Simulation summary

| Compound | Symmetry | Theory | Result |
|---|---|---|---|
| MnBiRbF6 | P312 | r2SCAN+U | electron effective mass in the ab plane 1.1 m₀; effective mass of electrons along the crystallographic c axis 1.2 m₀ |
| VSc3O6 | R-3 | r2SCAN+U | electron effective mass in the ab plane 22 m₀; effective mass of electrons along the crystallographic c axis 21 m₀ |
| AgO | P21/c | r2SCAN | effective electron mass at 35° to the c direction 0.29 m₀; electron effective mass m* along a direction tilted 35° from the reciprocal axis a* 1.3 m₀; electron mass parallel to the b-axis 1.6 m₀ |
| AuCuCs2I6 | I4/mmm | r2SCAN+rVV10 | electron effective mass in the ab plane 0.30 m₀; effective mass of electrons along the crystallographic c axis 49 m₀ |
| AlCuBaP2 | Cmme | r2SCAN | effective mass of electrons along the crystallographic c axis 0.27 m₀; electron effective mass along a 0.33 m₀; electron mass parallel to the b-axis 0.42 m₀ |
| CoRb2S2 | Ibam | r2SCAN+rVV10 | effective mass of electrons along the crystallographic c axis 4.1 m₀; electron effective mass along a 46 m₀ |
| ordered Ba0.5Sr0.5La2O4 | Pmc21 | r2SCAN | electron effective mass along a 0.85 m₀; electron mass parallel to the b-axis 1.1 m₀; effective mass of electrons along the crystallographic c axis 1.4 m₀ |
| ReKRb2O4 | I-4 | r2SCAN | electron effective mass in the ab plane 2.2 m₀; effective mass of electrons along the crystallographic c axis 10 m₀ |
| ordered EuI0.5Br1.5 | P63mc | r2SCAN+rVV10 | electron effective mass in the ab plane 0.56 m₀; effective mass of electrons along the crystallographic c axis 1.6 m₀ |
| C5H2N4 | Pca21 | r2SCAN+rVV10 | electron mass parallel to the b-axis 11 m₀; effective mass of electrons along the crystallographic c axis 11 m₀; electron effective mass along a 14 m₀ |
| HfCrCuS4 | P2 | r2SCAN | effective electron mass at 16° to the c direction 1.0 m₀; electron mass parallel to the b-axis 1.1 m₀; electron effective mass m* along a direction tilted 16° from the reciprocal axis a* 1.9 m₀ |
| lanthanum hexaferrite | P63/mmc | r2SCAN+U | electron effective mass in the ab plane 1.7 m₀; effective mass of electrons along the crystallographic c axis 5.2 m₀ |
| high-pressure caesium pentaborate | - | r2SCAN | electron mass parallel to the b-axis 0.53 m₀; effective mass of electrons along the crystallographic c axis 0.57 m₀; electron effective mass along a 0.57 m₀ |
| C17H13N | C2/c | r2SCAN+rVV10 | electron mass parallel to the b-axis 1.6 m₀; effective mass of electrons along the crystallographic c axis 3.8 m₀; me* (⊥ bc) 8.1 m₀ |
| W3ZrK2O12 | R-3m | r2SCAN | electron effective mass in the ab plane 1.1 m₀ |
| magnesium indium selenide | P-42m | r2SCAN+rVV10 | electron effective mass in the ab plane 0.17 m₀; effective mass of electrons along the crystallographic c axis 0.20 m₀ |
| TcC4H6S4 | C2/m | r2SCAN+rVV10 | effective electron mass at 11° to the ab-plane normal 2.8 m₀; electron mass parallel to the b-axis 8.1 m₀; me* at 11° from a 14 m₀ |
| PaK5S5 | C2/m | r2SCAN+rVV10 | electron mass parallel to the b-axis 28 m₀ |
| InBi3Te6 | R3m | r2SCAN+rVV10 | electron effective mass in the ab plane 0.22 m₀; effective mass of electrons along the crystallographic c axis 0.20 m₀ |
| TcCr2AsO6 | P1 | r2SCAN+U | effective electron mass at 11° to the [1−1−1] direction 1.2 m₀; effective electron mass at 19° to the [11−1] direction 1.7 m₀; effective electron mass at 18° to the [1−11] direction 11 m₀ |
| MnGaBr2F | P4/mmm | r2SCAN+U | electron effective mass in the ab plane 0.34 m₀; effective mass of electrons along the crystallographic c axis 0.26 m₀ |
| Cr2Ca2CsH11 | I4/mmm | r2SCAN | electron effective mass in the ab plane 1.2 m₀; effective mass of electrons along the crystallographic c axis 4.7 m₀ |
| Ca2InGaF8 | P2/m | r2SCAN | electron effective mass m* along a direction tilted 8° from the reciprocal axis a* 0.50 m₀; effective electron mass at 8° to the c direction 0.96 m₀; electron mass parallel to the b-axis 1.9 m₀ |
| C11H13N2O5PZn | P21 | r2SCAN+rVV10 | electron mass parallel to the b-axis 2.6 m₀; electron effective mass along a 5.8 m₀ |
| minyulite (KAl2(PO4)2F·4H2O) | - | r2SCAN+rVV10 | electron mass parallel to the b-axis 0.57 m₀; effective mass of electrons along the crystallographic c axis 0.57 m₀; electron effective mass along a 0.58 m₀ |
| CoK2H5 | P4/mmm | r2SCAN | effective mass of electrons along the crystallographic c axis 0.27 m₀ |
| RbC4O3SF9 | P21/c | r2SCAN+rVV10 | electron effective mass along a 3.3 m₀; electron mass parallel to the b-axis 4.6 m₀; effective mass of electrons along the ab-plane normal 18 m₀ |
| PuInNa2I6 | R3 | r2SCAN+rVV10 | electron effective mass in the ab plane 22 m₀; effective mass of electrons along the crystallographic c axis 16 m₀ |
| InPbBrF2 | P21/m | r2SCAN+rVV10 | electron mass parallel to the b-axis 0.73 m₀; electron effective mass along [101] 0.98 m₀; effective electron mass at 10° to the [10−1] direction 1.3 m₀ |
| Li3TlRh2O6 | C2/m | r2SCAN | electron mass parallel to the b-axis 0.81 m₀; effective electron mass at 9° to the [101] direction 0.94 m₀; effective electron mass at 13° to the [10−1] direction 1.1 m₀ |
| MnSrTlCl6 | P-3 | r2SCAN+U+rVV10 | electron effective mass in the ab plane 1.9 m₀; effective mass of electrons along the crystallographic c axis 8.7 m₀ |
| Ba3Sb4 | Fdd2 | r2SCAN+rVV10 | effective mass of electrons along the crystallographic c axis 0.29 m₀; electron mass parallel to the b-axis 0.36 m₀; electron effective mass along a 1.5 m₀ |